{"formula": "K12Pd3Pt(HSO3)4(SO3)4Cl8", "sg": "P1", "xc": "r2SCAN", "E_f [eV per atom]": -1.61}
{"formula": "ZnBeGeSiN4", "sg": "Pmc21", "xc": "HSEsol", "cell volume per atom [Å³ per atom]": 9.6}
{"formula": "Ca5CdWO6F6", "sg": "P1", "xc": "r2SCAN", "calculated density [g/cm³]": 4.55, "ΔE vs. competing phases [meV atom⁻¹]": 59, "E_coh per atom [eV per atom]": 5.54}
{"formula": "Ca6IrGa2", "sg": "P-62m", "xc": "r2SCAN", "E_f [eV per atom]": -0.37}